Task: estimate the DFT-PBEsol result for MoCoB [Pnma].
Answer: calculated density 9.21 g/cm3, formation energy with respect to competing phases -41 meV atom⁻¹ and electronic DOS g(EF) 0.30 per eV per atom

Task: estimate the DFT-r2SCAN result for Ba4Nd2Cu6O13 [Fmmm, orthorhombic] (remark: 4f moments left out).
Answer: magnetization M 0.00 Bohr magnetons per atom

Q: What does DFT-r2SCAN give for half-Heusler ZrIrAs [F-43m, cubic]?
A: The relative energy of the ZrBeSi-type structure is 241 meV atom⁻¹.

Task: estimate the GW (G0W0@r2SCAN) result for In2AsP [P-4m2, tetragonal].
Answer: theoretical electronic band gap 0.83 eV

Task: estimate the DFT-r2SCAN result for Ti4AlN2(130) surface [Cmcm, orthorhombic].
Answer: work function 3.82 eV

Q: What does DFT-r2SCAN give for the (023) surface of Li3MoO4 [Pmmn]?
A: The surface formation energy is 0.48 J m⁻².

Q: What does DFT-r2SCAN give for TlBiS2 [R-3m]?
A: The magnetization M is 0.00 Bohr magnetons per atom.

Task: estimate the DFT-r2SCAN result for Ta2Ga5 [P4/mbm, tetragonal].
Answer: tensile strain at maximum stress 16 % and ideal tensile strength in the [001] direction 21.1 GPa